{"compound": "a single Fe adatom on Rh(111)", "method": "r²SCAN+rVV10", "remark": "this method missed its lab check on barriers; the slab's magnetism may be an artefact", "adatom migration barrier for hopping in the most favorable direction [eV]": 0.194}
{"compound": "θ-Al2O3", "space_group": "C2/m", "system": "Mg on Al's site next to interstitial H, charge -1, spin 1/2, on the Al site with 6 O at a mean 1.93 Å, about C1 symmetry, nucleus: O with 3 Al at 1.78 to 1.87 Å, 2.25 Å from the atom with the most spin", "method": "DFT-HSE06", "remark": "this charge is never the stable one", "a_iso(¹⁷O) [MHz]": -41.5, "¹⁷O anisotropic HFCC A_aniso (A∥ = A_iso + 2A_aniso) [MHz]": -6.63, "¹⁷O quadrupole coupling constant [MHz]": 3.00, "η_EFG": 0.13, "∫(ρ↑ − ρ↓) dV over the atom's Voronoi cell [electrons]": 0.038, "net s-electron spin within the atom's projector augmented-wave sphere [electrons]": 0.005}
{"compound": "hydroxylated monoclinic ZrO2 (001) slab, 7.5 bridging OH per nm², 3.7 OH per nm² replaced by F", "system": "lateral cell area of 1.07 nm²", "method": "rev-vdW-DF2//r²SCAN+rVV10", "ΔV_vac relative to the unmodified surface, referenced to the bulk-like potential in the slab interior [eV]": 0.71}
{"compound": "hafnon (HfSiO4)", "system": "P–Ti defect pair (P_Si–Ti_Hf), charge -2, spin 1/2, about C1 symmetry, nucleus: Hf with 8 O at 2.10 to 2.30 Å, 3.65 Å from the atom with the most spin", "method": "r²SCAN on HSE06 geometries", "∫(ρ↑ − ρ↓) dV over the atom's Voronoi cell [electrons]": 0.005}
{"compound": "Mo", "space_group": "Im-3m", "system": "Ti-S pair (Ti on Mo's site and S on Mo's site), 108-site supercell, 2.75 Å apart, on lattice sites 3.15 Å apart, sharing 4 host neighbours", "method": "PBEsol on rescaled r²SCAN geometries", "remark": "the same calculation in r2SCAN missed its lab check on indium's pairs in Cu and Ag", "pair binding energy (positive when binding is favorable) [eV]": 0.058}
{"compound": "aqueous reaction H2O + C6H8O3Si (SMILES O[Si](O)(O)c1ccccc1) → Si(OH)4 + C6H6 (SMILES c1ccccc1)", "system": "un-ionized molecules at 1 M in pure water, without explicit solvation", "method": "ωB97M-V/SMD//B3LYP-D4", "remark": "checked against only a few measurements", "Gibbs free energy of reaction at 25 °C [kJ/mol]": -110.6, "change in electronic energy on reaction [kJ/mol]": -97.5}
{"compound": "the 180° domain wall on (010) in polar orthorhombic (Pca21) Hf0.5Zr0.5O2", "system": "with the tetragonal pattern kept and the polar layers shifted by half a cell, cations ordered in planes that alternate along a", "method": "r²SCAN+rVV10", "mean bond length dav of Zr away from the domain wall [Å]": 2.159, "mean bond length dav of Hf away from the domain wall [Å]": 2.144, "mean bond length dav of Zr in the domain-wall layer [Å]": 2.193, "mean bond length dav of Hf in the domain-wall layer [Å]": 2.180, "average bond distance around Hf in the transition state of domain-wall migration [Å]": 2.193, "average bond distance around Zr in the transition state of domain-wall migration [Å]": 2.241}
{"compound": "AlN(10-10), with one NH2 on each top Al and one H on each top N", "system": "band of the torsion of NH2 bonded to Al (mixed with the wag of NH2 bonded to Al; one mode per cell) at the reacting site after the step N-H* + N-Hf(NH2)3* → (N)2Hf(NH2)2* + NH3 (earlier: HfCl4 binds at N-H and loses Cl as HCl, then NH3 replaces the grafted group's Cl with NH2, releasing HCl (three times)), 0.9 nm² cell", "method": "r²SCAN+rVV10", "remark": "the product may have lower forms; less sure, as it couples to atoms that were held", "harmonic frequency [1/cm]": 591}
{"compound": "baddeleyite-type HfO2", "system": "Lu–Nb defect pair (Lu_Hf–Nb_Hf), charge -1, spin 1/2, about C1 symmetry, nucleus: Hf with 7 O at 2.06 to 2.25 Å, 3.44 Å from the atom with the most spin", "method": "DFT-HSE06", "remark": "hardly checked against measurements for such a metal; the isotropic part lacks core polarization", "¹⁷⁷Hf A-tensor eigenvalue of smallest magnitude [MHz]": 7.24, "¹⁷⁷Hf HFC principal value Aii (second largest in magnitude) [MHz]": 7.65, "principal component of A(¹⁷⁷Hf) with the largest absolute value [MHz]": 7.88}
{"compound": "the reaction TiCpCl3* + SiH3* → TiCpCl2* + SiH3Cl* on Si-terminated C49-TiSi2(021) (axes a < c < b)", "method": "harmonic transition-state theory on optB88-vdW//rev-vdW-DF2", "remark": "the same calculation in rev-vdW-DF2 missed its lab check on barriers; an adsorbed state has a lower form, perhaps behind a barrier; a lower minimum lies just before the saddle; only an estimate, as no saddle converged", "log10 of the forward rate constant in s⁻¹ at 200 °C, per site at unit coverages": 0.4, "log10 of the forward rate constant in s⁻¹ at 300 °C, per site at unit coverages": 2.5, "log10 of the forward rate constant in s⁻¹ at 400 °C, per site at unit coverages": 4.1}
{"compound": "HfZrO4", "space_group": "Pc", "system": "Ga–Si defect pair (Ga_Hf–Si_Hf), chemically ordered alloy, most stable configuration at every charge state", "method": "DFT-HSE06", "remark": "not checked against measurements", "minimum eigenvalue of the elastic dipole tensor P(q = -1), electron chemical potential at the VBM (positive for a defect that expands the host) [eV]": -8.9, "intermediate principal value of the force dipole tensor (elastic dipole, positive for dilation of the crystal) in the -1 charge state, EF at the valence band top [eV]": 8.2, "largest eigenvalue of the defect force-dipole tensor at charge -1, with the Fermi level at the valence band edge (positive when the defect expands the lattice) [eV]": 14.1}
{"compound": "a-InGaZnO (In:Ga:Zn = 1:4:1)", "system": "O atom (bonded to 1 In and 2 Ga; 2.95 Å from the defect) at an O vacancy (charge 0; the missing O was bonded to 3 Ga; nearest metals Ga at 1.2 Å, Ga at 1.7 Å, Ga at 3.0 Å, Zn at 3.1 Å and Ga at 3.5 Å)", "method": "LAK on r²SCAN geometries", "remark": "such values missed their lab check; a learned potential made the glass", "electric quadrupole coupling constant C_Q of the O-17 nucleus [MHz]": 2.50}
{"compound": "aqueous cleavage of the Si-As bond of SiH2(OH)-AsH2 (a cluster model of arsenic-doped silicon) by OH⁻ with N(CH3)4⁺", "system": "3 additional explicit water molecules, 1 M preassociated etchant, associative pathway", "method": "r²SCAN-D4/SMD//B3LYP-D4", "remark": "this method missed its lab check; the change with temperature is unreliable", "common logarithm of the transition-state theory (TST) rate per bond per second with 1 molar pre-associated etchant at 80 °C": 4.3}
{"compound": "amorphous In-Zn-O with In:Zn = 2:1", "system": "Zn atom (bonded to 4 O; 3.57 Å from the defect) at an O vacancy holding one H (charge +1; as H on metal; the missing O was bonded to 4 In and 1 Zn; nearest metals Zn at 2.1 Å, In at 2.3 Å, In at 2.3 Å, In at 2.5 Å and In at 2.7 Å)", "method": "DFT-r2SCAN", "remark": "not checked against measurements; a learned potential made the glass; without the cell's charged background, about 0.2 eV higher per unit of positive charge; with the core hole its sign may differ", "initial-state Zn 1s core-level binding energy shift relative to the Zn average in the defect-free film [eV]": 0.03, "initial-state ΔBE(Zn 1s) vs. the same atom without the defect [eV]": 0.02}
{"compound": "a-HfO2/a-InGaZnO4 stack", "system": "Ga atom (bonded to 4 O at 1.82 to 1.88 Å; 2.7 Å from the defect's centre; 5.8 Å into the amorphous InGaZnO4 from the other interface) at an O vacancy (charge +2; 6.5 Å into the amorphous InGaZnO4 from the interface) in a stack", "method": "HSE06 ΔSCF", "remark": "atoms' shifts narrowly missed their lab check; one small model of the interface", "Ga 2p core-level shift (CLS) referenced to the same atom in the defect-free cell [eV]": 0.52}
{"compound": "Ti5Si3", "space_group": "P6_3/mcm", "system": "N_i migration, slowest axis, ∥ (001) plane", "method": "r²SCAN+rVV10 + harmonic transition-state theory on rescaled r²SCAN geometries and vibrations", "remark": "not checked against measurements", "log₁₀ D (D in m²/s) at 100 °C": -66.8, "log₁₀ D (D in m²/s) at 400 °C": -39.4, "log₁₀ D (D in m²/s) at 800 °C": -26.7, "apparent activation energy of the diffusion coefficient at 400 °C [eV]": 4.54, "log10 of the diffusion pre-exponential factor D0 (m²/s) at 400 °C": -5.4}
{"compound": "zircon (ZrSiO4)", "system": "La–La defect pair (La_Zr–La_Zr), charge +2, spin 2, about C2 symmetry, nucleus: Zr with 8 O at 2.05 to 2.30 Å, 2.11 Å from the atom with the most spin, mean of 2 alike", "method": "PBEsol on HSE06 geometries", "remark": "the defect's images may have set the spin's place; the isotropic part is numerically unsure by about 3 MHz; the isotropic part lacks core polarization", "isotropic ⁹¹Zr HFCC [MHz]": 2.46}
{"compound": "greenockite (CdS)", "system": "Cd-site Pb", "method": "DFT-HSE06", "d_min(Pb–S), q = +2 [Å]": 2.50, "off-center distance of the Pb dopant, charge state +2 [Å]": 0.02, "d_min(Pb–S), q = +1 [Å]": 2.64, "off-center distance of the Pb dopant, charge state +1 [Å]": 0.03}
{"compound": "bare W(110)", "system": "As atom (bonded to 3 H, and to W of the surface) of intact adsorbed AsH3, coverage 0.88 per nm²", "method": "PBEsol ΔSCF on r²SCAN+rVV10 geometries", "remark": "not checked against measurements; at best metastable, as a reacted form is lower", "EB(As 3d5/2) + Φ(adsorbate-free surface) − EB(As 3d5/2 of As bonded to 3 H in gas-phase AsH3) [eV]": -1.62}
{"compound": "diffusion of the Ge interstitial or interstitialcy along the Σ5 (001) twist grain boundary in diamond-cubic Si", "system": "charge state 0", "method": "DFT-r2SCAN", "remark": "not checked against measurements", "ΔE_seg (reference: same defect in bulk Si, < 0 favors segregation) [eV]": -1.75}
{"compound": "cubic CeO2", "system": "interstitial Fe atom", "method": "r²SCAN with HSE06 band edges", "remark": "a lower state may be missing", "zero-phonon transition energy for hole capture by the q = +1 defect [eV]": 1.92, "lattice relaxation energy for hole capture by the +1 charge state [eV]": 0.45, "mean energy of the phonons coupled to hole capture by a centre of charge +1 [meV]": 53, "lower-bound estimate of the Huang–Rhys parameter S for hole trapping in charge state +1": 8.5, "classical barrier for nonradiative hole capture in charge state +1 [eV]": 1.20, "free-to-bound emission linewidth at room temperature (hole capture in charge state +1) [eV]": 0.42}
{"compound": "the reaction Cu(cyclo[CCHCHCHCH])(P(CH3)3)* → Cu(P(CH3)3)* + cyclo[CCHCHCHCH]* on Cu(111)", "method": "harmonic transition-state theory on r²SCAN+rVV10//rev-vdW-DF2", "remark": "the same calculation in rev-vdW-DF2 missed its lab check on barriers; an adsorbate's ring lies on the surface, and has nearly left its metal", "log₁₀ of the forward rate constant kf (s⁻¹) at 200 °C": 3.9, "log₁₀ of the forward rate constant kf (s⁻¹) at 300 °C": 5.6, "log₁₀ of the forward rate constant kf (s⁻¹) at 400 °C": 6.8}
{"compound": "amorphous In-Zn-O with In:Zn = 5:1", "system": "O atom (bonded to 3 In and 1 Zn; 2.76 Å from the defect) at interstitial H (charge -1; as a hydroxyl; nearest metals In at 2.6 Å, In at 2.8 Å, In at 2.8 Å, In at 2.8 Å and In at 2.8 Å)", "method": "DFT-r2SCAN", "remark": "not checked against measurements; a learned potential made the glass; it may ionize in a larger cell; metals trap two of the electrons, and in HSE06 such forms are almost never as stable as charge +1; includes a lasting rearrangement of the glass; without the cell's charged background, about 0.2 eV higher per unit of positive charge; with the core hole its sign may differ", "initial-state O 1s core-level binding energy shift relative to the O average in the defect-free film [eV]": -0.48, "initial-state ΔBE(O 1s) vs. the same atom without the defect [eV]": -0.80}
{"compound": "cubic BN", "system": "Mg–vacancy defect pair (Mg_B–V_N), ground-state structure at each charge state q", "method": "DFT-HSE06", "remark": "not checked against measurements", "hydrostatic strain-induced shift in formation energy for charge state q = 0 at ΔV/V = -1.5% [meV]": 217, "hydrostatic strain-induced shift in formation energy for charge state q = 0 at ΔV/V = +1.5% [meV]": -222, "E_f(ε) − E_f(0) for charge state q = 0, biaxial strain ε = -2% in the (001) plane, most favorable orientation [meV]": 395, "E_f(ε) − E_f(0) for charge state q = 0, biaxial strain ε = +2% in the (001) plane, most favorable orientation [meV]": -508, "E_form(ε = -1%) − E_form(ε = 0), uniaxial σ ∥ [110], q = 0, lowest-energy orientation [meV]": 98, "E_form(ε = +1%) − E_form(ε = 0), uniaxial σ ∥ [110], q = 0, lowest-energy orientation [meV]": -140}
{"compound": "reaction of adsorbed cyclo[CH(O)CH2CH2CHCHCH2CH2CH] with adsorbed O to adsorbed cyclo[C(O)CH2CH2CHCHCH2CH2CH] and OH on Pt(111)", "method": "harmonic transition-state theory on rev-vdW-DF2", "remark": "this method missed its lab check on barriers", "log10 of the forward rate constant in s⁻¹ at 200 °C, per site at unit coverages": -1.9, "log10 of the forward rate constant in s⁻¹ at 300 °C, per site at unit coverages": 0.8, "log10 of the forward rate constant in s⁻¹ at 400 °C, per site at unit coverages": 2.7, "log₁₀(k_−1/s⁻¹), reverse step, per site with θ = 1 for each reacting adsorbate, T = 300 °C": -7.0}
{"compound": "amorphous In-Ga-O with In:Ga = 1:1", "system": "Ga atom (with a share of the trapped electrons; neighbours O at 1.89, 1.89 and 1.96 Å; nearest metal Ga at 2.66 Å; 1.53 Å from the defect) at an O vacancy (charge 0; the missing O was bonded to 3 Ga; nearest metals Ga at 1.5 Å, Ga at 1.6 Å, Ga at 2.4 Å, In at 3.4 Å and Ga at 3.4 Å)", "method": "DFT-r2SCAN", "remark": "such values missed their lab check; a learned potential made the glass; the sign means little, as η is near 1", "⁷¹Ga quadrupolar coupling constant C_Q [MHz]": 14.5, "quadrupolar asymmetry": 1}
{"compound": "interstitial H in amorphous In-Sn-O with an In/Sn atomic ratio of 9/1", "system": "simulation cell of 153 atoms, sample ID 6, Fermi level at the conduction band bottom, energies vs. ½H2", "method": "DFT-HSE06", "remark": "a learned potential made the glass; not checked against measurements; includes a lasting rearrangement of the glass", "defect formation energy at the lowest-energy site (q = -1, OH beside two trapped electrons) [eV]": 0.28}
{"compound": "a-InGaZnO (In:Ga:Zn = 1:1:2)", "system": "O atom (bonded to 2 Ga and 1 Zn; 3.30 Å from the defect) at an O vacancy (charge +2; the missing O was bonded to 2 In and 1 Ga; nearest metals In at 2.3 Å, In at 2.3 Å, Ga at 3.2 Å, Ga at 3.3 Å and Ga at 3.3 Å)", "method": "HSE06 on r²SCAN geometries", "remark": "such values missed their lab check; a learned potential made the glass; includes a lasting rearrangement of the glass", "electric quadrupole coupling constant C_Q of the O-17 nucleus [MHz]": 5.90}
{"compound": "IrCl(CO)3* → Ir(CO)3* + Cl* elementary reaction on Si-terminated IrSi ((011) facet, axes b < a < c) with an Si precoverage of 7.6 per nm²", "system": "simulation cell of 1.57 nm² in the surface plane", "method": "harmonic transition-state theory on optB88-vdW//rev-vdW-DF2", "remark": "the same calculation in rev-vdW-DF2 missed its lab check on clean surfaces' barriers; no saddle, as the path falls straight to the products; may be too fast, as any rise to the separated fragments isn't counted", "log10 of the reaction probability per incident gas molecule at 300 °C": 0.0}
{"compound": "P on In's site near the interface of Al2O3 on In-terminated InP(001)", "system": "0.9 Å into the InP from interface 1, the upper cation-terminated (001) face of InP against Al2O3, at a site bonded to 2 O + 2 P", "method": "HISS", "remark": "one site in one model; includes a wider rearrangement of the stack; not converged with the cell's size; the same calculation in HSE06 missed its lab check", "effective correlation energy U_eff at charge state -1 [eV]": 0.05}
{"compound": "o-Hf0.5Zr0.5O2(100) on a-SiO2", "system": "O vacancy (charge +2; 5.9 Å into the orthorhombic Hf0.5Zr0.5O2 from the interface; nearest its centre are O at 2.2 Å, Zr at 2.3 Å and Hf at 2.3 Å) in a stack", "method": "PBEsol on HSE06 geometries", "remark": "atoms' shifts narrowly missed their lab check; one small model of the interface; the alloy is an ordered stand-in", "defect-induced initial-state O 1s core-level shift for one atom 3.4 Å from the defect center [eV]": 0.28, "defect-induced initial-state Hf 4f core-level shift for one atom 3.4 Å from the defect center [eV]": 0.28, "defect-induced initial-state O 1s core-level shift for one atom 3.5 Å from the defect center [eV]": 0.27}
{"compound": "vacant O site near the boundary between HfO2 and GaN(0001)", "system": "3.0 Å into the amorphous HfO2 from interface 1, the Ga face, (0001), of GaN against HfO2, total charge +1, reaction: H in the O vacancy → the vacancy + H on a nearby anion", "method": "DFT-HSE06", "remark": "one path at one site in one model; not checked against measurements", "activation barrier in the forward direction [eV]": 2.96}